First-principles data

PBE gives Al2 La1 O6 Sc1 (#121) (remark: without LO-TO splitting) an ω_max(Γ) of 746 cm⁻¹.

MACE-MPA-0 (machine-learned potential) predicts that N6 Nb4 Ta1 Zr1 (#156) (remark: without LO-TO splitting) has an ω_max(Γ) of 552 cm⁻¹.